DFT results

With HSE06 hybrid DFT, we obtain for germanium at the carbon position (Ge<sub>C</sub>) in dititanium carbide (I4<sub>1</sub>/amd, No. 141) (1 in every 8 substituted) a substitutional energy of 3.66 eV.

Calculations on tungsten at the niobium position (W<sub>Nb</sub>) (site 2 of 2) in niobium trisulphide-I (P-1, No. 2) (1 in every 8 substituted) with r2SCAN+D3(BJ)+SOC (remark: doubtful: it includes the strain energy of another functional's geometry) yield a substitutional energy of 2.58 eV.

Calculations on Y6P5As (C2/m) with r2SCAN+SOC (remark: doubtful: it includes the strain energy of another functional's geometry) yield an E<sub>form</sub> of -1.88 eV per atom.

With GGA-PBEsol, we obtain for the (110) surface of Fe4CoGa (P4/mmm) (8.1 Å film) an electronic density of states near the Fermi level (within about 0.2 eV) of 0.856 states/eV per atom, a spin polarization around the Fermi energy of -41.50 % and a largest atomic spin magnetic moment of 2.723 μ_B.

Calculations on the (11-20) surface of LaYCu2O4 (P-3m1) (7.3 Å film) with HSE06 hybrid DFT yield a calculated E<sub>gap</sub> of 3.47 eV.

With HSE06 hybrid DFT, we obtain for K<sub>4</sub>Cu<sub>2</sub>AsSb (Amm2, No. 38) an E<sub>form</sub> of -0.43 eV per atom.

Calculations on a neutral cadmium vacancy (V<sub>Cd</sub>) (site 3 of 3) in CdSnO<sub>2</sub> (Pm, No. 6) (24-site supercell) with HSE06 hybrid DFT yield a calculated largest E<sub>g</sub> near the Fermi energy of 1.159 eV and a calculated HOMO-LUMO gap of 1.159 eV.

With GGA-PBEsol, we obtain for bismuth at the mercury position (Bi<sub>Hg</sub>) in CdHgSTe (I2<sub>1</sub>2<sub>1</sub>2<sub>1</sub>, No. 24) (1 in every 8 substituted) a calculated HOMO-LUMO gap of 0.000 eV.

With GGA-PBEsol, we obtain for the (110) surface of NiTeO4 (Imma) (4.3 Å film) (remark: not the ground state; doubtful: the gap is so narrow that the bands may be crossed or inverted) a calculated E<sub>gap</sub> of 0.12 eV.

Calculations on La<sub>6</sub>In<sub>2</sub>N (Fm-3m, No. 225) with GGA-PBEsol yield a Poisson's ratio (Hill) of 0.235, a polycrystalline P-wave velocity of 3.363 km s⁻¹, a speed of sound (shear waves, polycrystal) of 1.978 km s⁻¹ and a Debye temperature from elastic constants of 213.6 K.

Calculations on GaAlP<sub>2</sub> (P3m1, No. 156) with r2SCAN meta-GGA yield an a-axis lattice constant of 3.856 Å and a c-axis length of 25.38 Å.

Calculations on iron at the germanium position (Fe<sub>Ge</sub>) in SnGeO<sub>4</sub> (Cmmm, No. 65) (1 in every 8 substituted) with sX-LDA (remark: doubtful) yield a calculated largest E<sub>g</sub> near the Fermi energy of 1.288 eV.

Calculations on Co<sub>2</sub>PtNiCu<sub>4</sub> (P3m1, No. 156) with GGA-PBEsol yield a speed of sound (shear waves, polycrystal) of 2.638 km s⁻¹ and a Debye temperature from elastic constants of 387.9 K.

With GGA-PBEsol, we obtain for titanium at the tantalum position (Ti<sub>Ta</sub>) in Ta<sub>2</sub>W<sub>3</sub>Mo<sub>2</sub> (C2/m, No. 12) (1 in every 8 substituted) a substitutional energy of 0.10 eV.

Calculations on Nb13Rh3 (Amm2) with BLYP yield an electronic density of states near the Fermi level (within about 0.4 eV) of 0.869 states/eV per atom.

Experimentally, KTaO3 (Pm-3m) has a band gap of 3.42 eV. With GGA-PBEsol, we obtain for cubic potassium tantalum oxide a calculated largest E<sub>g</sub> near the Fermi energy of 2.132 eV and a calculated HOMO-LUMO gap of 2.132 eV.

With HSE06 hybrid DFT, we obtain for Zr2SeS (Pc) (remark: doubtful) a n at 193 nm of 2.471 and an extinction coefficient k at 193 nm of 1.790.

Calculations on SrLa2O4 (Fd-3m) with HISS yield a calculated largest E<sub>g</sub> near the Fermi energy of 5.851 eV and a calculated HOMO-LUMO gap of 5.851 eV.

With MS-PBEl, we obtain for a neutral molybdenum vacancy (V<sub>Mo</sub>) (site 3 of 3) in ZrMo<sub>3</sub>S<sub>6</sub>Te<sub>2</sub> (P3m1, No. 156) (36-site supercell) an electronic density of states near the Fermi level (within about 0.4 eV) of 0.359 states/eV per atom.

Calculations on neutral antisite silicon on the germanium sublattice (Si<sub>Ge</sub>) in Ti<sub>3</sub>TaGe<sub>2</sub>Si<sub>6</sub> (C222, No. 21) (vs. pure elements, 24 atoms/cell) with SCAN+rVV10 (remark: doubtful: it includes the strain energy of another functional's geometry) yield an energy of formation of -0.14 eV.

With GGA-PBEsol, we obtain for scandium at the titanium position (Sc<sub>Ti</sub>) (site 2 of 2) in Zr<sub>2</sub>Ti<sub>3</sub>C<sub>5</sub> (Immm, No. 71) (1 in every 15 substituted) an electronic density of states near the Fermi level (within about 0.4 eV) of 0.171 states/eV per atom.

With HSE06 hybrid DFT, we obtain for a neutral Ti vacancy in Ti3In (Pm-3m) (32-atom cell, In-rich) (remark: doubtful: it includes the strain energy of another functional's geometry) an energy of formation of 1.75 eV.

With HSE06 hybrid DFT, we obtain for tungsten at the hafnium position (W<sub>Hf</sub>) in HfRuGa<sub>5</sub> (P4/mmm, No. 123) (1 in every 4 substituted) an electronic density of states near the Fermi level (within about 0.4 eV) of 0.301 states/eV per atom.

With r2SCAN meta-GGA, we obtain for HfNi<sub>6</sub>Si<sub>4</sub> (P-6m2, No. 187) (remark: doubtful: the average over energy may be far from the value at the Fermi level itself, and can even change the other way) an electronic density of states near the Fermi level (within about 0.4 eV) of 0.454 states/eV per atom.

With GGA-PBEsol, we obtain for neutral copper at an interstitial site in US2O9 (P-1) (calculated in a cell of 24 atoms) a maximum host-atom displacement Δr<sub>max</sub> of 0.525 Å.

Calculations on the (100) surface of W2CoPt (I4/mmm) (3.8 Å film) with HSE06 hybrid DFT (remark: doubtful: it includes the strain energy of another functional's geometry) yield a γ<sub>surf</sub> of 3.03 J/m2.

Calculations on Sr<sub>2</sub>ZnPAs(100) (P2<sub>1</sub>/m, No. 11) (7.0 Å thin film) with HSE06 hybrid DFT yield an ionization potential (IP) of 3.47 eV.

Calculations on the (110) surface of Sc5FeZn4 (P4/mmm) (6.8 Å film) with HSE06 hybrid DFT (remark: doubtful: it includes the strain energy of another functional's geometry) yield a γ<sub>surf</sub> of 1.30 J/m2.

With GGA-PBEsol, we obtain for RuCo2Ni (P-6m2) a wavenumber of the lowest-lying optical phonon at the Brillouin zone centre (negative if imaginary) of 124.0 1/cm.

With GGA-PBEsol, we obtain for Fe5Pb (P2/m) a net spin moment of 1.87 μ_B/atom.

Calculations on In substituting for W (site 2 of 2) in monoclinic WO3 (P21/c) (1 in 8) with BEEF-vdW (remark: doubtful) yield a net spin magnetic moment per cell of 3 μ_B.

Calculations on ZrTiZn<sub>4</sub>Al<sub>10</sub> (P-1, No. 2) with DFT-LDA (remark: doubtful: it includes the strain energy of another functional's geometry) yield an energy relative to the composition-weighted average of TiZn<sub>2</sub>Al<sub>5</sub> and ZrZn<sub>2</sub>Al<sub>5</sub> in their C2/m forms of 6.701 meV per atom.